r²SCAN run on Mo2N3W in P4/mmm finished: formation energy = -0.46 eV per atom
HSE06+D3 run on AsP3S6 in Pc finished: formation energy = -0.17 eV per atom